Mg4RhNi (I422) was studied in DFT-PBEsol, where its lattice constant a equals 6.182 Å, its lattice constant c equals 5.494 Å, its density equals 4.094 g/cm³, its mean distance to the nearest neighbour equals 2.650 Å and its mean distance from Mg to its 4 nearest neighbours equals 2.650 Å.
Within DFT-r2SCAN, CoMoNbTi (F4̄3m) is found to have a lattice constant a of 6.213 Å, a density of 8.188 g/cm³ and a mean distance to the nearest neighbour of 2.690 Å.
Within DFT-r2SCAN, CNSb₂Ti₄ (P3̄m1) is found to have a lattice constant a of 3.251 Å, a lattice constant c of 12.86 Å, a density of 6.504 g/cm³ and a mean distance to the nearest neighbour of 2.326 Å.
Within DFT-r2SCAN, AlAs₂In₂N (I4̄m2) is found to have a lattice constant a of 3.959 Å, a lattice constant c of 16.66 Å, a density of 5.348 g/cm³ and a mean distance to the nearest neighbour of 2.344 Å.
CGe₄Si (P3m1) was studied in DFT-r2SCAN, where its lattice constant a equals 3.749 Å, its lattice constant c equals 9.233 Å, its density equals 4.885 g/cm³, its mean distance to the nearest neighbour equals 2.207 Å, its shortest distance from C to its first shell of neighbours equals 1.987 Å and its longest distance from C to its first shell of neighbours equals 2.243 Å.
O₈Ta₂W (Cm) was studied in DFT-PBEsol, where its lattice constant a equals 20.63 Å, its lattice constant b equals 3.796 Å, its lattice constant c equals 3.875 Å, its density equals 7.373 g/cm³, its mean distance to the nearest neighbour equals 1.886 Å and its β of the conventional cell equals 90.14 °.
KLaHgBr6 (P312) (at 1 GPa) was studied in DFT-HSE06, where its lattice constant a equals 7.371 Å, its lattice constant c equals 6.923 Å, its density equals 4.374 g/cm³, its mean distance to the nearest neighbour equals 2.877 Å and its mean distance from the K site to its 6 nearest neighbours equals 3.246 Å.
Within DFT-HSE06, K2NaLuF6 (I4/m) is found to have a lattice constant a of 6.109 Å, a lattice constant c of 8.830 Å, a density of 3.932 g/cm³, a mean distance to the nearest neighbour of 2.271 Å and a mean distance from K to its 8 nearest neighbours of 2.904 Å.
CoPPd (P4/nmm) was studied in DFT-r2SCAN, where its lattice constant a equals 3.584 Å, its lattice constant c equals 5.800 Å, its density equals 8.752 g/cm³ and its mean distance to the nearest neighbour equals 2.238 Å.
Ni3Sn (I4/mmm) was studied in DFT-r2SCAN, where its lattice constant a equals 3.765 Å, its lattice constant c equals 7.089 Å, its density equals 9.742 g/cm³, its mean distance to the nearest neighbour equals 2.586 Å and its mean distance from Sn to its 12 nearest neighbours equals 2.611 Å.
AlB2N2P (I-4m2) was studied in DFT-r2SCAN, where its lattice constant a equals 2.980 Å, its lattice constant c equals 12.63 Å, its density equals 3.184 g/cm³ and its mean distance to the nearest neighbour equals 1.774 Å.
MgSe₂Sn (P6₃mc) (uniaxially strained by +0.8% along [11̄00]) was studied in r²SCAN+rVV10, where its lattice constant a equals 4.135 Å, its lattice constant c equals 15.34 Å, its density equals 4.429 g/cm³, its mean distance to the nearest neighbour equals 2.632 Å, its shortest distance from Mg to its first shell of neighbours equals 2.540 Å and its longest distance from Mg to its first shell of neighbours equals 2.640 Å.